Calculated properties

[r²SCAN] BaMg(CO3)2 (R-3c): electronic dielectric permittivity εel (r2SCAN meta-GGA) = 2.69
[r²SCAN] InGeSe3 (P-31m): electronic dielectric permittivity εel (r2SCAN meta-GGA) = 8.21
[r²SCAN] Se3O4 (P3121): electronic dielectric permittivity εel (r2SCAN meta-GGA) = 4.19
[r²SCAN] Ge1 Lu7 Nb7 O32 W1 (P2): electronic dielectric permittivity εel (r2SCAN meta-GGA) = 4.84
[r²SCAN] S10 Se6 Si1 Zn15 (R3m): electronic dielectric permittivity εel (r2SCAN meta-GGA) = 6.14
[r²SCAN] Cu1 La8 Li3 Nb4 O24 (P-1): electronic dielectric permittivity εel (r2SCAN meta-GGA) = 5.11
[r²SCAN] Cl4 Ge1 H12 S12 Zn7 (C2): electronic dielectric permittivity εel (r2SCAN meta-GGA) = 3.61
[r²SCAN] 1T-ZrS2: electronic dielectric permittivity εel (r2SCAN meta-GGA) = 8.09 [observed: electronic permittivity = 9.23 (in the basal plane, infrared reflectivity)]
[r²SCAN] Au1 Li5 O4 (C2/m): electronic dielectric permittivity εel (r2SCAN meta-GGA) = 3.57
[r²SCAN] Cu3 S2 Se2 Ta1 (Pmn21): electronic dielectric permittivity εel (r2SCAN meta-GGA) = 11.17
[r²SCAN] B1 Cu1 Te2 (I-42d): electronic dielectric permittivity εel (r2SCAN meta-GGA) = 11.19
[r²SCAN] ordered Mg0.5Cd0.5Te (Cmmm): electronic dielectric permittivity εel (r2SCAN meta-GGA) = 5.72